Calculated properties

According to PET-OMat-S (machine-learned potential), AuAs (P2_1/m) (remark: without LO-TO splitting) has a maximum zone-center phonon frequency (no LO-TO splitting) of 157 cm-1.
According to HSE12, Rb4Li2BiSb (Amm2) (+1.5% uniaxial strain along [001]) (remark: without LO-TO splitting) has a maximum zone-center phonon frequency (no LO-TO splitting) of 423 cm-1.
At the MACE-MPA-0 (machine-learned potential) level, Mo3N (P6_322) (on the lattice of Ti3N) (remark: without LO-TO splitting) shows a maximum zone-center phonon frequency (no LO-TO splitting) of 444 cm-1.
At the hybrid DFT (HSE06) level, W2RuNi (Pmm2) (+2% uniaxial strain along [001]) (remark: without LO-TO splitting) shows a maximum zone-center phonon frequency (no LO-TO splitting) of 236 cm-1.
According to MACE-MPA-0 (machine-learned potential), BePb2S3 (Immm) (remark: without LO-TO splitting) has a maximum zone-center phonon frequency (no LO-TO splitting) of 279 cm-1.
According to PET-MAD-S 1.6 (machine-learned potential), AgLaO2 (R-3m) (remark: without LO-TO splitting) has a maximum zone-center phonon frequency (no LO-TO splitting) of 564 cm-1.
At the rVV10 level, 1T-SnSe2 (P-3m1) (+4.5% uniaxial strain along [11-20], other dimensions held) (remark: without LO-TO splitting) shows a maximum zone-center phonon frequency (no LO-TO splitting) of 211 cm-1.
According to PET-OMat-S (machine-learned potential), In4GaP2As3 (R3m) (remark: without LO-TO splitting) has a maximum zone-center phonon frequency (no LO-TO splitting) of 309 cm-1.
At the PET-OMat-S (machine-learned potential) level, FeCu4In (F-43m) (remark: not the ground state; without LO-TO splitting) shows a maximum zone-center phonon frequency (no LO-TO splitting) of 339 cm-1.
At the EAM (force field) level, Zr4NiPd (P4/mmm) (remark: without LO-TO splitting) shows a maximum zone-center phonon frequency (no LO-TO splitting) of 208 cm-1.
According to PET-OMat-S (machine-learned potential), Co2ZnSn (Fm-3m) (remark: without LO-TO splitting) has a maximum zone-center phonon frequency (no LO-TO splitting) of 216 cm-1.
At the DFT (r2SCAN) level, KLaHgBr6 (P312) (at 1 GPa) (remark: without LO-TO splitting) shows a maximum zone-center phonon frequency (no LO-TO splitting) of 167 cm-1.
According to DFT (PBEsol), Hf2Nb2CN2 (Imm2) (remark: without LO-TO splitting) has a maximum zone-center phonon frequency (no LO-TO splitting) of 632 cm-1.
According to DFT (r2SCAN), CaCdH2O2F2 (Pm) (remark: without LO-TO splitting) has a maximum zone-center phonon frequency (no LO-TO splitting) of 3607 cm-1.
At the PET-OMat-S (machine-learned potential) level, TiNbRu3Ga (Amm2) (remark: without LO-TO splitting) shows a maximum zone-center phonon frequency (no LO-TO splitting) of 265 cm-1.
According to DFT (PBEsol), LiSrSb (P-6m2) (remark: without LO-TO splitting) has a maximum zone-center phonon frequency (no LO-TO splitting) of 388 cm-1.